DFT results

When a substrate-free layer, 3.07 nm thick, parallel to the (111) plane of Al$_3$Sc (Pm-3m, No. 221) (13 atomic layers, with 3.5 O atoms/nm² adsorbed in an ordered layer on the top face) is calculated with r2SCAN meta-GGA, the adsorbate height h_O measured from the film's topmost atom is 0.76 Å, the d$_{min}$(O_ads–Al) is 1.82 Å and the d$_{min}$(O_ads–Sc) is 2.04 Å.

When a substrate-free layer, 0.71 nm thick, parallel to the (111) plane of Au (Fm-3m, No. 225) (3 atomic layers, with 6.8 O atoms/nm² adsorbed in an ordered layer on the top face) is calculated with r2SCAN meta-GGA (remark: partly reconstructed from the ideal cut; the adsorbed layer is unstable against desorbing as molecules), the adsorbate height h_O measured from the film's topmost atom is 0.54 Å and the d$_{min}$(O_ads–Au) is 2.03 Å.